Simulation summary

| compound | space group | case | method | largest spin moment on one atom [μB] | experiment |
|---|---|---|---|---|---|
| hexagonal HfV6Al6 | P6/mmm, No. 191 | - | DFT (PBE) | 0.000 | - |
| rhombohedral Cr2O3 (chromium(III) oxide) | R-3c, No. 167 | biaxially strained by +2% in the (10-10) plane | PBE+U | 2.818 | unstrained Cr2O3 (R-3c): ordered moment = 2.76 μB (for Cr, extrapolated to 0 K) |